- cubic intermetallic Li3ScPd4 (Im-3m): LDA mean atomic volume 13.4 Å³ per atom